Formula, Symmetry, Functional, Volume [Å³ per atom]
Cd₂ZnMg₄O₇, Cm, PBE, 11.0
Y₂SeTe₂, Amm2, PBE, 36.2